Within HSE06 ΔSCF on r²SCAN+rVV10 geometries, a C atom (bonded to N and 2 C; C-N 1.36 Å, C-C 1.40 to 1.41 Å) of intact adsorbed benzotriazole on bare α-Al2O3(0001) (coverage 0.73 per nm²) (remark: its lab check passed, but had no case like this) is found to have a core-level C 1s binding energy (from the vacuum level of the adsorbate-free surface, calibrated to one measured line) of 291.00 eV.
Within r²SCAN molecular dynamics, the recoil ejection of H from the surface of rearranged form of amorphous SiO2 with OH (kick along the outward normal to the H atom, which has 1 H-O bond to the surface and is outermost, 1.45 nm² cell at 0 K, one trajectory after a recoil of 7.065 eV) (remark: a learned potential made the glass) is found to have a greatest force pulling the H back of 5.53 eV/Å, a rise of the H at the greatest force of 0.88 Å, an angle of its flight from the normal (as the H comes clear) of 69 degrees, a kinetic energy of its lateral motion (as the H comes clear) of 1.17 eV, a kinetic energy of the slab (as the H comes clear) of 0.10 eV and a largest displacement in the slab (as the H comes clear) of 0.20 Å.